First-principles data

r2SCAN+rVV10 predicts that O8PdS2 (C2/m) has a hole mass (along c) of 2.8 m_e.

r2SCAN+rVV10 gives I2SSeZr (P-1) a hole mass (at 19° from [1−1−1]) of 0.68 m_e, a hole mass (at 23° from [1−10]) of 1.6 m_e and a hole mass (at 12° from [11−1]) of 3.0 m_e.